Calculated properties

gaseous CH2Ph, name: benzyl radical | ωB97M-V//ωB97X-D3(BJ) | C 2p share of the extra electron's orbital in the relaxed anion: 99 % | root-mean-square radius of the extra electron's orbital in the relaxed anion: 2.3 Å
gaseous Ni(CO)2(N2), name: dicarbonyl(dinitrogen)nickel | ωB97M-V//ωB97X-D3(BJ) | C 2p share of the extra electron's orbital in the relaxed anion: 46 % | N 2p share of the extra electron's orbital in the relaxed anion: 23 % | O 2p share of the extra electron's orbital in the relaxed anion: 16 % | share of the extra electron's orbital in the relaxed anion that lies outside the free atoms' occupied shells: 15 % | root-mean-square radius of the extra electron's orbital in the relaxed anion: 2.4 Å
gaseous CF3OCF=CF2, name: perfluoro(methyl vinyl ether) | ωB97M-V//ωB97X-D3(BJ) | C 2p share of the extra electron's orbital in the relaxed anion: 58 % | C 2s share of the extra electron's orbital in the relaxed anion: 16 % | F 2p share of the extra electron's orbital in the relaxed anion: 15 % | share of the extra electron's orbital in the relaxed anion that lies outside the free atoms' occupied shells: 10 % | root-mean-square radius of the extra electron's orbital in the relaxed anion: 1.6 Å
gaseous Ni(CO)2(CNMe), name: dicarbonyl(methyl isocyanide)nickel | ωB97M-V//ωB97X-D3(BJ) | C 2p share of the extra electron's orbital in the relaxed anion: 66 % | O 2p share of the extra electron's orbital in the relaxed anion: 10 % | N 2p share of the extra electron's orbital in the relaxed anion: 8 % | share of the extra electron's orbital in the relaxed anion that lies outside the free atoms' occupied shells: 10 % | root-mean-square radius of the extra electron's orbital in the relaxed anion: 2.4 Å
gaseous HfCl4(NCMe), name: (acetonitrile)tetrachlorohafnium | ωB97M-V//ωB97X-D3(BJ) | C 2p share of the extra electron's orbital in the relaxed anion: 36 % | N 2p share of the extra electron's orbital in the relaxed anion: 27 % | Hf 5d share of the extra electron's orbital in the relaxed anion: 12 % | C 2s share of the extra electron's orbital in the relaxed anion: 9 % | Cl 3p share of the extra electron's orbital in the relaxed anion: 5 % | share of the extra electron's orbital in the relaxed anion that lies outside the free atoms' occupied shells: 6 %
gaseous AlCl3(C2H4), name: trichloro(ethylene)aluminium | ωB97M-V//ωB97X-D3(BJ) | C 2p share of the extra electron's orbital in the relaxed anion: 84 % | root-mean-square radius of the extra electron's orbital in the relaxed anion: 1.7 Å
gaseous Rh(hfac)(cod), name: (1,5-cyclooctadiene)(hexafluoroacetylacetonato)rhodium | ωB97M-V//ωB97X-D3(BJ) | C 2p share of the extra electron's orbital in the relaxed anion: 60 % | O 2p share of the extra electron's orbital in the relaxed anion: 30 % | F 2p share of the extra electron's orbital in the relaxed anion: 4 % | share of the extra electron's orbital in the relaxed anion that lies outside the free atoms' occupied shells: 4 % | root-mean-square radius of the extra electron's orbital in the relaxed anion: 2.0 Å
gaseous GaH3(C2H4), name: (ethylene)trihydridogallium | ωB97M-V//ωB97X-D3(BJ) | C 2p share of the extra electron's orbital in the relaxed anion: 79 % | H 1s share of the extra electron's orbital in the relaxed anion: 8 % | Ga 4p share of the extra electron's orbital in the relaxed anion: 8 % | root-mean-square radius of the extra electron's orbital in the relaxed anion: 1.9 Å